Simulation summary

formula & system & theory & remark & O K-edge absorption onset at a cross section of 0.25 Mb [eV] & intensity-weighted mean energy of the O K-edge absorption (528–548 eV) [eV] & O K-edge XAS peak position (1st of 4 peaks) [eV] & O K-edge photoabsorption peak location (no. 2 of 4) [eV] & O K-edge absorption peak energy (3rd of 4 peaks) [eV] & position of the 4th of 4 absorption peaks at the O K edge [eV] \\
\hline
amorphous InGaZnO$_{4}$ with a low mass density of 4.75 g cm⁻³ & O atom (neighbours Zn at 1.89 Å (which has 3 O), Ga at 1.92 Å (4 O), Ga at 2.13 Å (5 O), In at 2.22 Å (5 O); 1.81 Å from the defect) at an O vacancy (charge +2; the missing O was bonded to 1 In, 1 Ga and 2 Zn; nearest metals Zn at 2.0 Å, Ga at 2.1 Å, Zn at 2.1 Å, In at 2.9 Å and Zn at 3.1 Å), 1 eV broadening, energy scale calibrated to ZnO's measured peak & r2SCAN with half a core hole & such values missed their lab check; a learned potential made the glass & 532.45 & 539.22 & 534.0 & 538.2 & 541.4 & 544.8 \\